First-principles data

α-cristobalite SiO2(101) surface with 4.9 single silanols/nm², etch step (*O)3Sn(OH) + HF(g) + H2O(g) → (*O)3SnF + H2O(g) + H2O(g) (HF replacing OH, with H2O as the proton's relay; Sn in place of the reacting Si atom), simulation cell of 1.63 nm² by HSE06-D3(BJ)//r2SCAN+rVV10 (remark: the saddle covers only a later part of the step) → theoretical energy gap E_g of the thin slab with its surface states at the transition state 5.79 eV
CH2CH(CH2)O(a) → CH2CH(CH)O(a) + H(a) on the Ir(211) facet by r2SCAN+rVV10//rev-vdW-DF2 (remark: not checked against measurements) → reaction energy for separately adsorbed reactants and products -0.69 eV
gas-phase dissociative ionization e⁻ + TeCl(NHMe) → TeCl⁺ + NHMe + 2 e⁻ by B2GP-PLYP-D3(BJ)//ωB97X-D3(BJ) (remark: not checked against measurements) → E_th (thermochemical, 0 K) 10.99 eV
isolated nickel adatom on an unsupported phosphorene monolayer by rev-vdW-DF2 (remark: the same atoms are lower as another defect; such values missed their lab check) → (-/0) acceptor level above the valence band 1.43 eV, (-/0) acceptor level below the conduction band -0.65 eV, ε(0/-1) vs. vacuum -3.72 eV
dissociation of MnO2Cl⁻ into MnOCl⁻ and O in the gas phase by ωB97M-V//ωB97X-D3(BJ) (remark: not checked against measurements; unsure, as CCSD(T) disagrees; the double hybrid and the other functionals disagree; a ground state's spin is unsure) → E_diss at 0 K 4.13 eV
dissociation of adsorbed CH3NCH2 into adsorbed CH3NCH and H on the Hf/N-terminated HfN(100) surface by r2SCAN+rVV10//rev-vdW-DF2 (remark: not checked against measurements; the program warned about an electronic state) → reaction energy for separately adsorbed reactants and products 0.14 eV
gas-phase reaction SiF3CH3 → CH3F + SiF2 by ωB97M-V//PBE0-D3(BJ) (remark: not checked against measurements) → heat of reaction, ΔH, at 298 K 389.9 kJ mol⁻¹
P at the Σ9 (114)[1-10] symmetric tilt grain boundary in bcc W, one solute atom per 0.85 nm² by GGA-PBEsol (remark: only its sign in r2SCAN was checked against measurements) → Rice-Wang strengthening energy per solute atom (positive = strengthening, negative = embrittling), solute in its most stable site on either fracture surface -1.23 eV
elementary step CH3N(C)CH3* → N(CH3)2* + C* on RhAl(110) with mixed Al/Rh termination by rev-vdW-DF2 (remark: not checked against measurements) → reaction energy for separately adsorbed reactants and products 1.42 eV
low-density amorphous InGaZnO4 (5.53 g/cm³), Zn atom (bonded to 4 O; 3.24 Å from the defect) at an O vacancy holding one H (charge -1; as H on metal; the missing O was bonded to 3 In and 1 Ga; nearest metals Zn at 1.4 Å, In at 1.8 Å, In at 2.3 Å, Ga at 3.0 Å and Ga at 3.5 Å) by HSE06 on r2SCAN geometries (remark: such values missed their lab check; a learned potential made the glass; metals trap two of the electrons, and in HSE06 such forms are almost never as stable as charge +1; includes a lasting rearrangement of the glass) → zinc-67 quadrupolar coupling C_Q -23.0 MHz
reaction RhCl(CO)2(a) → Rh(CO)2(a) + Cl(a) on RhSi(011) in the MnP structure with Si termination (axes b < a < c) by harmonic transition-state theory on RPBE//rev-vdW-DF2 (remark: it probably has a faster way to split) → log10(k_f/s⁻¹) at 200 °C 12.4, log10(k_f/s⁻¹) at 300 °C 12.5, log10(k_f/s⁻¹) at 400 °C 12.6, log10(k_rev/s⁻¹) at 300 °C, per site at unit coverages 3.3, log10 of the probability of reaction per surface impingement from the gas at 300 °C 0.0
reaction Al(Me-amd)I* → AlI* + Me-amd* on Al-terminated θ-CuAl2(001), Me-amd: N,N'-dimethylacetamidinate by harmonic transition-state theory on rev-vdW-DF2 (remark: this method missed its lab check on barriers) → log10(k_f/s⁻¹) at 200 °C 8.8, log10(k_f/s⁻¹) at 300 °C 9.7, log10(k_f/s⁻¹) at 400 °C 10.4, log10(k_rev/s⁻¹) at 300 °C, per site at unit coverages 10.0